First-principles data

Within HSE06, the He_i× defect in F6 Fe1 Li1 Tl2 (Fm-3m) (30-atom cell, chemical potentials of the pure elements) is found to have a ΔE_f of 1.03 eV.

Within LDA, the Va_La× defect (next to 2 Ge, 1 P and 3 Te) in Ge1 La6 P2 Te3 (P-1) (36-site supercell) (remark: doubtful: the average over energy may be far from the value at the Fermi level itself, and can even change the other way) is found to have a N(E) within ~0.4 eV of E_F of 0.357 states/eV per atom.

Bi1 Cu1 F2 S1 (Cmcm) was studied in mBEEF, where its ΔE_f equals -1.40 eV atom⁻¹.

Within vdW-DF2, the (0001) surface of V4Mo (R-3m) (17.4 Å film) is found to have a N(E) within ~0.2 eV of E_F of 1.500 states/eV per atom.